[classical Monte Carlo in a field (on HSE06's couplings and r²SCAN+U's moments)] GaVO3 (R3c): peak entropy change in 5 T per volume = 78 mJ/(cm³ K), peak entropy change in 5 T = 14.0 J/(kg K)